Calculated properties

* monoclinic MgTi2N3 [C2/m]: DFT (PBEsol) cell volume per atom 9 Å3/atom
* orthorhombic Rb2ZrAs2 [Ibam]: r2SCAN, of the electrons alone, at long wavelengths refractive index 2.436, birefringence Δn 0.999
* monoclinic Cs2Te2S(111) slab [Cc]: r2SCAN+rVV10 surface energy γ 0.2 J m⁻²
* Ag2Cr3Hf4Si3O24 [Pnc2]: r2SCAN meta-GGA shear modulus G 36 GPa, E 92 GPa
* trigonal YZr2Co3Sb2Te [P3m1]: r2SCAN meta-GGA volumetric mass density 7.85 g/cm³, formation energy ΔEcp relative to the most competing phases 142 meV per atom, atomization energy per atom 4.85 eV per atom
* tetragonal Fe8Co3Au [P4/nmm]: r2SCAN meta-GGA volumetric mass density 9.41 g/cm³, formation energy ΔEcp relative to the most competing phases 20 meV per atom, atomization energy per atom 4.69 eV per atom, N(EF) 0.41 per eV per atom
* cubic rubidium auride [Pm-3m], carriers: holes: PBEsol, with the gap widened to HSE06's optical dielectric constant ε∞ with the gap opened to match HSE06 5.4, static dielectric constant with the band gap corrected to the HSE06 value 9.4
* rhombohedral Rb2Sn2O3 [R-3m], wavelength: 580, thickness: 600, diameter: 10, bias: 0.5, gap: G0W0, bands: semilocal: AMSET (on r2SCAN's bands) electron mobility in the photodiode 54.7 cm²/(V s), hole mobility in the photodiode 101.7 cm²/(V s)
* triclinic Cs5Tl3Ni8Cr12O48 [P1]: r2SCAN+U calculated lowest direct bandgap 2.76 eV
* orthorhombic ErCoGa [Pnma]: r2SCAN meta-GGA volumetric mass density 9.36 g/cm³, formation energy ΔEcp relative to the most competing phases 13 meV per atom, N(EF) 0.61 per eV per atom
* PtRh2O5 [C2/c]: HSE06 hybrid DFT cell volume per atom 11 Å3/atom
* rhombohedral Ca2ThN2 [R-3m]: r2SCAN+rVV10 spectral width of the transparent region above the lowest plasmon frequency 0.48 eV, width of the photon-energy range with indefinite permittivity 0.00 eV, CIE 1976 a,b chroma 18, L* value 39, redness (a*) 5, b* component in CIE L*a*b* color space -17
* Re3ON [R-3m]: r2SCAN, with independent particles extinction coefficient κ of the film at a wavelength of 365 nm 2.99, index of refraction of the film at 365 nm 4.11
* trigonal In2Sn(0001) slab [P-3m1]: r2SCAN+rVV10 electron work function 4.0 eV
* monoclinic LiSc2O3 [C2/m], spin-orbit: if heavy: linear response in r2SCAN EPC constant λ 0.80
* orthorhombic Mg8TiSn7N16 [Pmc21]: r2SCAN meta-GGA volumetric mass density 4.92 g/cm³, formation energy ΔEcp relative to the most competing phases 20 meV per atom, atomization energy per atom 4.30 eV per atom
* La2BeO4 [Pnma], (112) surface: r2SCAN meta-GGA (remark: perhaps lowered by a distortion) surface energy γ 0.7 J m⁻²
* triclinic Li6PdSc2O7 [P-1]: HSE06 hybrid DFT calculated band-gap energy 4.1 eV
* tetragonal CoAl5Te3O18 [P42nm]: r2SCAN meta-GGA bulk elastic modulus 230 GPa
* monoclinic Be2Sn2As3P [C2]: r2SCAN meta-GGA a-axis lattice thermal conductivity at 300 K (r2SCAN, phonon BTE) 23.48 W/m·K, κL along b at 300 K (r2SCAN, phonon BTE) 24.75 W/m·K, κL,c(300 K) from DFT (r2SCAN) + phonon BTE 24.61 W/m·K, MFP below which phonons contribute 50% of κ_lat at 300 K (r²SCAN, BTE) 358.7 nm, direction-averaged phonon thermal conductivity of the isotopically pure crystal at 300 K from the Boltzmann transport equation with r2SCAN 25.82 W/m·K, four-phonon scattering fraction for heat-carrying modes at 300 K from the Boltzmann transport equation with r2SCAN 5.9 %
* LiInF2 [I4/mcm]: r2SCAN+rVV10 shear modulus G 27 GPa, E 72 GPa
* cubic LiVRuGe [F-43m], temperature: 300: Boltzmann equation in the hybrid HSE06 average lattice thermal conductivity at 300 K (HSE06) 27.1 W/m·K, smallest principal value of the HSE06 BTE lattice thermal conductivity tensor at 300 K 27.10 W/m·K, lattice thermal conductivity anisotropy ratio κ_max/κ_min at 300 K (BTE, HSE06) 1.00, mode-averaged relative phonon linewidth ⟨Γ/ω⟩ (HSE06 + BTE, 300 K) 0.40 %, relative coherence contribution to the lattice thermal conductivity at 300 K (BTE, HSE06) 1.17 %
* cubic LiIn2S4 [Fd-3m]: r2SCAN meta-GGA bulk elastic modulus 52 GPa
* Sn6Bi3Sb [R3m]: r2SCAN+rVV10 cell volume per atom 30 Å3/atom